PBE+D3(BJ) predicts that a two-dimensional structure of SnGeSSe₃ (Cm, monoclinic) (1 layer) (remark: doubtful) has a CBM depth below vacuum of 5.62 eV.

PBE predicts that the (010) surface of Nb2AsP (Pc) (14.5 Å film) has a surface energy per unit area of 1.86 J/m^2.

PBEsol predicts that the Hᵢ× defect in AlBNAs (Cm, monoclinic) (under -1.5% of biaxial strain in the (10-10) plane (on the ordered crystal's own axes), 36-atom cell) has a maximum atomic displacement in the host lattice of 0.144 Å.

PBEsol gives a (110)-oriented TlCsClI surface (P4mm, tetragonal) (14.1 Å film) (remark: doubtful: it includes the strain energy of another functional's geometry) a surface energy per unit area of 0.10 J/m^2.

SevenNet-l3i5+D3(BJ) (machine-learned potential) gives Fe substituting for Ga (next to 2 P and 2 Sb) in Ga2AlP2Sb (Imm2) (under -2.25% of biaxial strain in the (001) plane ({001} on the underlying tetragonal axes), 1 in 10) a substitution energy of 0.63 eV.

PBE+D3(BJ) gives the Mg_Zn defect in ordered Zn₀.₂₅Cd₀.₇₅O (P4̄3m, cubic) (1 in 4) a calculated highest occupied to lowest unoccupied eigenvalue gap of 0.075 eV.

PBEsol gives FeNi (C2/m, monoclinic) a DOS within ~0.4 eV of EF of 1.074 states/eV per atom, a DOS spin polarization near EF of -51.41 % and a maximum spin magnetic moment on a single atom of 2.529 μ_B. In the lab, Fe0.5Ni0.5 (alloy, Fm-3m) shows an ordered moment of 2.6 μB (for Fe, neutron diffraction and magnetometry).

PBEsol predicts that a (010)-oriented VTa₂C₃ surface (Immm, orthorhombic) (8.7 Å film) has an electron work function of 3.83 eV.

SevenNet-l3i5 (machine-learned potential) gives the V_Eu× defect in EuB₆ (Pm3̄m, cubic) (28-atom cell, Eu-rich) an E_form of 4.97 eV.

PBE+D3(BJ) gives a two-dimensional structure of SnVS₄ (P2/m, monoclinic) (2 layers) an electron work function of 5.96 eV.

PBEsol gives a neutral O vacancy in stishovite (SiO2) (P42/mnm) (24-atom cell, Si-rich) an E_form of 2.33 eV.

SCAN gives Al₂Li₂Se₃S (Pm, monoclinic) (remark: doubtful: it includes the strain energy of another functional's geometry) an energy of mixing ΔE_mix (reference states: LiAlS₂ and LiAlSe₂, both in space group R3m) of -15.75 meV per atom.